First-principles data

Compound	Symmetry	System	Functional	Result
monoclinic RbCaVI₂Cl₄	No. 5	collinear AFM, moments changing sign from one (010) plane to the next	WC	highest spin moment of any atom 1.991 μ_B
tetragonal K₂NiBr₄	No. 139	-	MS0	highest spin moment of any atom 1.653 μ_B
MnTiCl6	R-3	+3.38% shear strain between [11-20] and [0001]	r²SCAN	highest spin moment of any atom 4.475 μ_B; strain energy 2.135 meV/atom; τ 0.888 GPa
rhombohedral C₆H₁₈Cr₂N₁₂	No. 148	pressurized to 4 GPa	r²SCAN	highest spin moment of any atom 2.667 μ_B
monoclinic V₂InO₆	No. 12	biaxially strained by +0.75% in the (001) plane	HSE	highest spin moment of any atom 0.580 μ_B
rhombohedral Na₂RuBr₆	No. 148	-	HSE	highest spin moment of any atom 1.679 μ_B
orthorhombic CrAsSe	No. 29	+−+− spin arrangement	LDA+U	highest spin moment of any atom 3.041 μ_B; ΔE relative to the FM-initialised state 95.80 meV per Cr atom
half-Heusler VCoSb	-	up-up-down-down spin configuration	GGA-PBEsol	highest spin moment of any atom 1.005 μ_B; total energy difference ΔE relative to the FM-initialised state 52.51 meV per V atom; near-Fermi-level density of states (DOS, window half-width ≈ 0.4 eV) 1.286 states/eV per atom
tetragonal cobalt oxyfluoride	No. 92	+−+− spin arrangement	mTASK	highest spin moment of any atom 2.960 μ_B
rhombohedral NiMoF₆	No. 148	-	PBEsol+SOC	highest spin moment of any atom 1.521 μ_B; magnitude of the largest atomic orbital magnetic moment 0.143 μ_B
monoclinic Na₂MnSnO₄	No. 10	collinear AFM, moments changing sign from one (100) plane to the next	GGA-PBEsol	highest spin moment of any atom 4.360 μ_B; total energy relative to the ferromagnetically initialized calculation -9.86 meV per Mn atom
H6VO3F3	R3m	-	r²SCAN	highest spin moment of any atom 1.864 μ_B; median optical transition energy E_med 12.90 eV